Computed values

1. CsBi2F7 (Cmmm): DFT-PBEsol lowest zone-centre optic mode frequency (negative when imaginary) -31.25 cm-1
2. AlGa₂P₃ (Pm, no. 6): DD-PBE0 calculated largest gap near EF 2.209 eV, calculated ε(lowest unoccupied) − ε(highest occupied) 2.209 eV
3. HfIn₂O₅, slab model of the (001) surface, ≈11-Å-thick layer with the outermost In substituted by Sc, indices in the ordered crystal's lattice basis: DFT (r2SCAN) E_vac − E_CBM 2.03 eV
4. Cr₃Mo₃W₆C₇N₅ (P1, no. 1): DFT-PBEsol density of states N(E) averaged over approximately EF ± 0.4 eV 0.326 states/eV per atom, mixing enthalpy with respect to P6̄2m W₂MoCrN₄ and P6̄2m W₂MoCrC₄ -49.48 meV per atom
5. Ni2ZnAl2 (P4/mbm), Li substituting for Zn, 25% Li: DFT (r2SCAN) density of states N(E) averaged over approximately EF ± 0.4 eV 0.305 states/eV per atom
6. AlGaInP₃ (Pm, no. 6), neutral In vacancy (V_In) (site 1 of 2), 24-atom host supercell, chemical potentials taken from the elemental phases: DFT-PBEsol formation enthalpy 3.88 eV
7. uranium oxysulfide (UOS) (P4/nmm, no. 129), (100) surface, 3.7 Å slab: PBEsol+SOC (remark: doubtful: differences from other cells or methods may come from unequal k-meshes, smearings or other settings) density of states N(E) averaged over approximately EF ± 0.2 eV 1.703 states/eV per atom, maximum spin magnetic moment on a single atom 1.620 μB, highest atom-resolved orbital moment mL in absolute value 2.253 μB
8. PtNb2Se6 (C2/m), neutral Se vacancy (site 1 of 3), 27-atom cell, from the pure elements: DFT (r2SCAN) (remark: doubtful: it includes the strain energy of another functional's geometry) formation enthalpy 2.68 eV
9. CaCoSi (P4/nmm), (100) surface, 9.7 Å film: PET-OMat-S (machine-learned potential) surface energy 1.08 J/m^2
10. VMg₂O₃ (C2/m, no. 12): hybrid DFT (HSE06) calculated largest gap near EF 2.908 eV, calculated ε(lowest unoccupied) − ε(highest occupied) 2.908 eV, maximum spin magnetic moment on a single atom 2.321 μB
11. Na₂H₆PtO₆ (P3̄, no. 147), Sr dopant on a Na site (Sr_Na), doped with 25% strontium: HSE06+D3(BJ) calculated largest gap near EF 2.994 eV, calculated ε(lowest unoccupied) − ε(highest occupied) 0.000 eV, M_tot per cell 1 μB, maximum spin magnetic moment on a single atom 0.655 μB
12. CuPdHf (P4/nmm, no. 129), Co dopant on a Pd site (Co_Pd), substitution level 1/8: r2SCAN+rVV10 density of states N(E) averaged over approximately EF ± 0.4 eV 0.347 states/eV per atom
13. Ir₇Co₅ (Cmmm, no. 65): HSEsol (remark: doubtful: the cell isn't fully relaxed) net spin moment 0.95 μ_B/atom
14. (112̄0)-oriented VKSe₂ surface (P6₃/mmc, no. 194), 3.5 Å slab: optPBE-vdW maximum spin magnetic moment on a single atom 1.940 μB
15. (100)-oriented Cd₂KF₅ surface (Immm, no. 71), 8.7 Å slab: DFT (r2SCAN) E_vac − E_CBM 3.22 eV
16. (100)-oriented Zn₂CdMgO₄ surface (I4̄m2, no. 119), 4.4 Å slab: hybrid DFT (HSE06) mean nearest-neighbour distance 2.050 Å, geometric slab thickness excluding atomic radii 2.739 Å, shortest interatomic contact 1.984 Å
17. In₂MgSeSTe₂ (P1, no. 1): hybrid DFT (HSE06) average volume per atom 31.8 Å3/atom
18. Ga₇P₅Sb₂ (Cm, no. 8), In dopant on a Ga site (In_Ga) (site 3 of 7), substitution level 1/21: hybrid DFT (HSE06) (remark: doubtful: it includes the strain energy of another functional's geometry) substitutional energy 0.17 eV
19. (110)-oriented Pd₃K₂Te₄ surface (Fmmm, no. 69), 11.4 Å slab: DFT (r2SCAN) (remark: doubtful) WF 4.29 eV
20. ZrCu2In (Fm-3m): DFT (r2SCAN) formation enthalpy -0.28 eV/atom
21. Cr₆WMoTi₄ (I4/mmm, no. 139): DFT (r2SCAN) (remark: doubtful: a missing or small moment may come from starting with too little spin, or none) average volume per atom 13.7 Å3/atom
22. UAu2 (P6/mmm), (10-10) surface, 12.4 Å film: rVV10 (remark: not the ground state) density of states N(E) averaged over approximately EF ± 0.2 eV 1.563 states/eV per atom, spin polarisation in the vicinity of the Fermi level 68.97 %, maximum spin magnetic moment on a single atom 2.499 μB
23. BaIrGaO6 (P312): DFT (r2SCAN) average volume per atom 14.7 Å3/atom
24. (100)-oriented Fe₂YbGe₂ surface (I4/mmm, no. 139), 7.7 Å slab: DFT-PBEsol WF 4.08 eV
25. (110)-oriented Y₂MgTe₄ surface (C2/m, no. 12), 12.2 Å slab: optB86b-vdW IP 5.36 eV
26. (010)-oriented InZn₃Ca₂ surface (Cm, no. 8), 6.8 Å slab: optPBE-vdW WF 3.78 eV
27. Ga₄InP₂N₂Sb (Cm, no. 8): PET-OMat-S (machine-learned potential) isotropic shear modulus μ (Hill approximation) 46.39 GPa, isotropic Young's modulus in the Voigt–Reuss–Hill (VRH) scheme 116.7 GPa, highest zone-center phonon frequency of the computed cell 541.2 cm-1, mixing enthalpy with respect to Cm InGa₄P₄Sb and Cm InGa₄N₄Sb 41.40 meV per atom, Poisson's ratio (Voigt–Reuss–Hill average) 0.258, empirical-model Hv 7.005 GPa
28. SnIn₂TeO₈ (Cmmm, no. 65), Al dopant on a Sn site (Al_Sn), substitution level 1/4: PET-OMat-S (machine-learned potential) substitutional energy -1.43 eV
29. (001)-oriented BiZr₂Sc surface (Cmcm, no. 63), 8.5 Å slab: DFT (r2SCAN) density of states N(E) averaged over approximately EF ± 0.2 eV 1.071 states/eV per atom
30. SbSe₂ (P1̄, no. 2): r2SCAN+D3(BJ) calculated band gap 0.90 eV
31. NiCoMoSi₃ (Pm, no. 6): SCAN+rVV10 density of states N(E) averaged over approximately EF ± 0.4 eV 0.486 states/eV per atom
32. Zr4Co5RhNi6 (Fmmm): DFT-PBEsol density ρ 9.072 g/cm^3, mean nearest-neighbour distance 2.594 Å, unit-cell parameter a 7.402 Å, lattice parameter b 7.497 Å, unit-cell parameter c 14.71 Å, avg. distance from Rh to its 12 NNs 2.644 Å